| Formula | System | Functional | Remark | Core-level Ir 4f7/2 binding energy (from the Fermi level, calibrated to one measured line) [eV] | Core-level Ir 4f7/2 binding-energy shift (relative to the substrate's own line) [eV] | Initial-state part of the Ir 4f7/2 shift (relative to the substrate's own line) [eV] | Final-state (screening) part of the Ir 4f7/2 shift (relative to the substrate's own line) [eV] |
|---|---|---|---|---|---|---|---|
| Ir(111)-(2×2) with 0.25 ML of O in fcc sites | surface Ir atom (bonded to 9 Ir, and to C of the adsorbate; 1.1 Å below the adsorbate-free surface's top heavy atom) beside intact adsorbed Pt(MeCp)Me3, adsorbed at a surface density of 0.98 × 10¹⁴ per cm² | r2SCAN ΔSCF on r2SCAN+rVV10 geometries | its lab check passed, but had no case like this | 60.32 | -0.48 | -0.60 | 0.12 |